Computed values

We ran r²SCAN+rVV10 on La5TeS4 in Immm and found that its DOS(E_F) (with SOC) is 0.57 per eV per atom.

We ran r²SCAN on HfTaZn4 in F-43m and found that its DOS(E_F) (with SOC) is 0.52 per eV per atom and its cohesive energy per atom with spin-orbit coupling (SOC) is 3.43 eV atom⁻¹.

We ran r²SCAN on RhIr2Al4 in R-3m and found that its DOS(E_F) (with SOC) is 0.42 per eV per atom and its cohesive energy per atom with spin-orbit coupling (SOC) is 5.59 eV atom⁻¹.

We ran r²SCAN+rVV10 on elemental antimony in Imm2 and found that its DOS(E_F) (with SOC) is 0.19 per eV per atom.

We ran r²SCAN on Cr3MnIr12 in P4/mmm and found that its DOS(E_F) (with SOC) is 0.69 per eV per atom and its cohesive energy per atom with spin-orbit coupling (SOC) is 5.90 eV atom⁻¹.

We ran r²SCAN on Ni4RhPt7 in P-1 and found that its DOS(E_F) (with SOC) is 0.94 per eV per atom and its cohesive energy per atom with spin-orbit coupling (SOC) is 5.03 eV atom⁻¹.

When Ba3FeSn2O9 in P-3m1 is calculated with r²SCAN+U, the DOS(E_F) (with SOC) is 0.08 per eV per atom.

We ran r²SCAN+rVV10 on Ba5PtSb2 in Pnma and found that its DOS(E_F) (with SOC) is 0.43 per eV per atom.